Computed values

HfRh3Zr2(11-20) in P-3m1; r2SCAN meta-GGA; WF: 3.89 eV
rock-salt CTi(100); r2SCAN meta-GGA; WF: 4.61 eV [experimental value: work function = 3.8 eV ((100) face)]